Computed values

Formula; Space group; Case; Functional; Defect formation energy [eV]
TiTa2VC3; No. 160; neutral vanadium-on-Ta antisite defect (site 2 of 2), 28-atom supercell, elemental reference states; r²SCAN; 0.4
Mo2Ru3Si3Ge2; No. 10; neutral Ge-on-Si antisite defect (next to 2 Ge, 4 Mo, 4 Ru and 4 Si), 30-atom supercell, elemental reference states; PET-MAD-S 1.6 (machine-learned potential); 0.6